Simulation summary

Compound & Space group & Method & Remark & Result \\
\hline
monoclinic ZrBr$_4$ & P2/c & r2SCAN+rVV10 & - & computed electronic band gap 3.08 eV \\
hexagonal antiperovskite Ba$_3$SbN & - & DFT (r2SCAN) & - & volumetric mass density 5.46 g/cc; formation energy with respect to competing phases -123 meV atom⁻¹; cohesive energy 3.78 eV atom⁻¹ \\
rhombohedral BiAlV$_3$ & R3m & r2SCAN+rVV10 & the magnetic order is undecided & maximum atomic magnetic moment μ$_{max}$ 2.00 μ_B; spontaneous magnetization 0.05 T; absolute value of the spin polarization at E$_F$ 59 % \\
monoclinic TiY$_4$F$_{16}$ & P2$_1$ & r2SCAN+rVV10 & - & volume 13.2 Å3/atom \\